Calculated properties

crystal	symmetry	case	theory	remark	result
polar o-HfO2 with 12.5% of the cations replaced by In and 3.12% of the O sites left vacant as compensation	-	unstressed, one Hf28In4O62 special quasi-random structure, single-domain, long axis labelled 1, positive 3 along the polarization relative to the fluorite parent phase	r2SCAN+rVV10	not checked against measurements	elastic stiffness C44 83 GPa; elastic stiffness C55 76 GPa; elastic stiffness C66 113 GPa
HCHO* → HCO* + H* on Al/Rh-terminated RhAl(110)	-	-	rev-vdW-DF2	this method missed its lab check	reaction barrier measured from the adsorbed reactant 0.43 eV; Ea,app (from the gas-phase reactant) -0.80 eV
a-TiO2 slab with 4.1 surface OH per nm²	-	tetrakis(dimethylamido)hafnium adsorbed on a full inhibitor layer of trimethoxy(propyl)silane (bound by Si(nPr)(OMe)3 + H* → SiC5H13O2* + CH4O; 2.0 per nm²), at a gas pressure of 10 Pa, in a 1.46 nm² simulation cell	transition-state theory on HSE06-D3(BJ)//r2SCAN+rVV10	not checked against measurements; one patch of a glass that a learned potential made; with estimated vibrations	lg θeq for molecular adsorption at 250 °C, with no reactions considered -6.8
native copper oxide modeled as Cu2O(100) with 5.6 bridging OH nm⁻²	-	reaction O-H* + Hf(NMe2)4 → O-Hf(NMe2)3* + HNMe2 (Hf(NMe2)4 = tetrakis(dimethylamido)hafnium) at a full inhibitor layer of ethanol (bound by EtOH + OH* → C2H5O* + H2O; 5.6 per nm²), less one molecule per cell,, at a gas pressure of 10 Pa, in a 1.43 nm² simulation cell	transition-state theory on optB88-vdW//r2SCAN+rVV10	not checked against measurements; with estimated vibrations	log10(net TOF / s⁻¹) at 150 °C, without competing reactions -10.6; log10(net TOF / s⁻¹) at 250 °C, without competing reactions -9.8; log10(net TOF / s⁻¹) at 350 °C, without competing reactions -9.2
cubic Ge	Fd-3m, no. 227	Ge-site B impurity at the 30-degree Shockley partial dislocation, Burgers vector 1/6⟨112⟩, line along ⟨110⟩, glide plane (111), core structure: glide set, with its core atoms paired along the line, one defect per 16.1 Å of line	r2SCAN	this method missed its lab check in Si	binding energy to the dislocation in charge state -1 (positive = attractive) 0.24 eV
*SiH4 → *SiH3 + *H on Rh(111) predosed with chlorine to 7.0 atoms nm⁻²	-	1.01 nm² surface supercell	optB88-vdW//rev-vdW-DF2	the same calculation in rev-vdW-DF2 missed its lab check on clean surfaces' barriers	Ea,app (from the gas-phase reactant) -0.92 eV
baddeleyite (ZrO2)	-	Li on the Zr site (Li_Zr), most stable geometry for each charge state	r2SCAN	a doubtful state; the supercell may bias an open shell's anisotropy; not checked against measurements	slope of the defect formation energy versus biaxial strain in the (001) plane (tensile positive) for charge state 0 -13 meV/%; formation energy change per unit tensile strain under [100] uniaxial stress, defect charge 0 -77 meV/%
a 2-atom Ta cluster on α-cristobalite SiO2(101) with 4.9 single silanols per nm²	-	unreacted with the surface	PBEsol	the same calculation in r2SCAN+rVV10 missed its lab check; may include a change of the surface itself; rests on an intact structure that is metastable against reacting with the surface	energy of the heaped or upright form less the flat-lying form 0.69 eV
substitutional Br on one Al site 2.8 Å below the Al-terminated RuAl(100) surface	-	-	RPBE on rescaled rev-vdW-DF2 geometries	the same calculation in rev-vdW-DF2 missed its lab check on pure metals	formation energy of substitutional Br on the Al site relative to HBr(g) − 1/2 H2(g) and Al(s) 5.06 eV; solute segregation energy (zero at the corresponding site 5.8 Å deep, negative where this site is more stable) 0.00 eV
gas-phase reaction Ti(NMe2)(OiPr)3 → Ti(OiPr)3 + NMe2	-	-	ωB97M-V//PBE0-D3(BJ)	not checked against measurements	bond dissociation enthalpy, ΔH_298 287.4 kJ/mol; ΔrG (298 K, 1 bar) 221 kJ/mol; ΔrG (500 K, 1 bar) 175 kJ/mol; ΔrG (700 K, 1 bar) 131 kJ/mol
P21/m AuAl(010) roughened by 0.5 monolayer of its own atoms on random lattice sites	-	mean of 2 samples, 160 Å² surface cell, cell with β = 92°	PBEsol + spin-orbit coupling + Boltzmann transport	the same calculation in r2SCAN missed its lab check on pure metals; a wider cell would probably scatter more	degree of diffuse electron scattering, 1 - p (0 when purely specular) 0.703; one surface's contribution to (ρ − ρ0)d in a thick film, averaged over all current directions 14.74 μΩ cm nm; one surface's contribution to (ρ − ρ0)d in a thick film with current along [100] 18.77 μΩ cm nm; added resistivity times thickness per surface of a thick film (current perpendicular to [100]) 10.71 μΩ cm nm
titanium vacancy on the Si/Ti-terminated (001) face of TiSi in the FeB structure	-	unreconstructed surface, lowest-energy termination	PBEsol + transition-state theory with r2SCAN vibrations	the same calculation in r2SCAN missed its lab check on pure metals' adatoms; this ideal face wouldn't be stable in equilibrium	log10 of the defect diffusion coefficient along [010] in cm²/s at 300 °C -17.1; lg(δD) for surface mass transport parallel to [010], δD in cm³/s, T = 100 °C, stoichiometric crystal -44.0; lg(δD) for surface mass transport parallel to [010], δD in cm³/s, T = 300 °C, stoichiometric crystal -31.7; lg(δD) for surface mass transport parallel to [010], δD in cm³/s, T = 400 °C, stoichiometric crystal -28.2
MoO(N(CH3)2)* → Mo(N(CH3)2)* + O* on Mo(110)	-	-	optB88-vdW//rev-vdW-DF2	this method puts whole depositions too far uphill	ΔE of reaction with adsorbates at infinite separation 0.03 eV
orthorhombic ScSi	Cmcm, no. 63	V_Sc-V_Si divacancy	RPBE	the same calculation in r2SCAN missed its lab check on diffusion in compounds	migration energy Em (∥ c) 1.30 eV; activation energy for diffusion along c (formation + migration), stoichiometric crystal at 300 °C 4.41 eV
clean Cu(111) surface	-	reaction HfCp(NMe2)3 → C11H22HfN3* + H* (by C-H scission; HfCp(NMe2)3 = (cyclopentadienyl)tris(dimethylamido)hafnium) at a full inhibitor layer of butylphosphonic acid (bound by BuPO3H2 → PC4H10O3* + ½ H2; 5.4 per nm²), less one molecule per cell,, 1.48 nm² surface unit cell	r2SCAN+rVV10	not checked against measurements; a surface atom is drawn up, over an unknown barrier; from a constrained structure, not a true saddle; the inhibitors move aside, over an unknown barrier; the reference layer relaxed to a lower form	transition-state energy relative to the separated reactants 2.52 eV; barrier height measured from the adsorbed state 3.11 eV; change in transition-state energy due to the inhibitor (inhibited − uninhibited, most favorable site on each) 3.16 eV
polar orthorhombic (Pca21) Hf0.75Zr0.25O2	-	stress-free, one quasi-random Hf24Zr8O64 cell	LDA	not checked against measurements	orientationally averaged ε∞ 5.25